DFT results

With RPBE, we obtain for NiAl (CsCl-type) Σ7(321)[$\bar{1}$11] STGB with Cu substituted for Al (number of solute atoms per unit GB area = 1.09 nm⁻²) (remark: not checked against measurements) a segregation energy relative to the equivalent site in bulk NiAl (negative if bound), most stable site of -0.32 eV.